Within r2SCAN+rVV10, antipolar orthorhombic (Pbca) Hf0.75Zr0.25O2 with uncompensated vacancies on 4.69% of the O sites (stress-free, one quasi-random Hf24Zr8O61 cell) (remark: not checked against measurements) is found to have an E − E_Pca2_1 of -18.7 meV per formula unit.